Calculated properties

When YPd5Al4 [#123] (-0.75% uniaxial strain along [100]) is calculated with r²SCAN, the volume is 15.4 Å³/atom.
We ran TPSS on Mg2CoAl [P63/mmc] and found that its density of states within about 0.2 eV of the Fermi level is 0.774 states/eV per atom.